Calculated properties

C2 O1 Ti3(010) [C2/m], t_film = 4.5 Å; DFT (r2SCAN); surface energy per unit area 2.75 J/m2
SrCu2SiS4 [I-42m], (100) surface, 12.3 Å film; PET-OMat-S (machine-learned potential); surface energy per unit area 0.32 J/m2
Al2BP3 [Imm2], (100) surface, 5.4 Å film; hybrid DFT (HSE06); surface energy per unit area 1.06 J/m2
Mo1 Pt5(10-10) [P-62m], t_film = 16.6 Å; MEAM (force field); surface energy per unit area 2.31 J/m2
CrRu5Al4 [P4/mmm], (110) surface, 4.2 Å film; DFT (PBEsol); surface energy per unit area 2.66 J/m2
Hf1 N2 Sc1(11-20) [R-3m], t_film = 7.9 Å; hybrid DFT (HSE06) (remark: doubtful: it includes the strain energy of another functional's geometry); surface energy per unit area 3.08 J/m2
Co2 Cu1 Ti3(110) [P4/mmm], t_film = 4.2 Å; DFT (LDA) (remark: doubtful: it includes the strain energy of another functional's geometry); surface energy per unit area 2.23 J/m2
Ag1 Al7(11-20) [R-3m], t_film = 4.3 Å; SOGGA (remark: doubtful: it includes the strain energy of another functional's geometry); surface energy per unit area 1.27 J/m2
Cs2OsO2F4 [C2/m], (010) surface, 12.6 Å film; SevenNet-0 (machine-learned potential); surface energy per unit area 0.28 J/m2
Pt1 Ti5 Zn2(100) [I4/mmm], t_film = 3.8 Å; DFT (PBEsol); surface energy per unit area 1.94 J/m2
UCu2Ge2 [I4/mmm], (100) surface, 4.0 Å film; BEEF-vdW (remark: doubtful: it includes the strain energy of another functional's geometry); surface energy per unit area 1.34 J/m2
Ge1 Ni1 Pt5 Si2(100) [I-4m2], t_film = 5.8 Å; DFT (r2SCAN) (remark: doubtful: the cell's symmetry or starting geometry may have kept it from a lower structure); surface energy per unit area 1.55 J/m2
Mo4 Nb1 W2(100) [I4mm], t_film = 7.9 Å; r²SCAN+SOC (remark: doubtful: it includes the strain energy of another functional's geometry); surface energy per unit area 3.75 J/m2
Hf2 N3 Zr2(001) [C2/m], t_film = 10.8 Å; r²SCAN+D3(BJ)-ATM; surface energy per unit area 2.27 J/m2
Sc2CuGa2 [P4/mbm], (100) surface, 12.9 Å film; MS1 (remark: doubtful: it includes the strain energy of another functional's geometry); surface energy per unit area 1.61 J/m2
Ru6 V5 Zn1(010) [Cmmm], t_film = 6.3 Å; DFT (LDA) (remark: doubtful: it includes the strain energy of another functional's geometry); surface energy per unit area 3.32 J/m2
Br4 Cs2 I2 Tc1(100) [I4/mmm], t_film = 7.8 Å; DFT (PBEsol); surface energy per unit area 0.11 J/m2
Fe1 Ga2 Y8(110) [C2/m], t_film = 14.3 Å; DFT (r2SCAN); surface energy per unit area 1.03 J/m2
Sc2PtPd [Fm-3m], (110) surface, 13.8 Å film; SevenNet-l3i5 (machine-learned potential); surface energy per unit area 0.81 J/m2
Ca2 S4 Sn1(100) [Pbam], t_film = 10.6 Å; DFT (r2SCAN); surface energy per unit area 0.91 J/m2
Np2Ni2In [P4/mbm], (100) surface, 3.5 Å film; LDA+SOC (remark: not the ground state; doubtful: it includes the strain energy of another functional's geometry); surface energy per unit area 1.80 J/m2
Ag2 Cu4 Ni1(100) [I4mm], t_film = 5.5 Å; hybrid DFT (HSE06) (remark: doubtful: it includes the strain energy of another functional's geometry); surface energy per unit area 1.30 J/m2
D022 NbAl3(100) [I4/mmm], t_film = 9.6 Å; r²SCAN+rVV10 (remark: doubtful: it includes the strain energy of another functional's geometry); surface energy per unit area 2.37 J/m2
Cr4 V5 Zn1(101) [P4/mmm], t_film = 8.6 Å; hybrid DFT (HSE06) (remark: doubtful: it includes the strain energy of another functional's geometry); surface energy per unit area 3.02 J/m2